Simulation summary

Nb3Br8 (R-3m) by rev-vdW-DF2 (remark: open d shells are described poorly without a U) => d_min(Br-Nb) 2.572 angstrom, minimum Nb-Nb distance 2.870 angstrom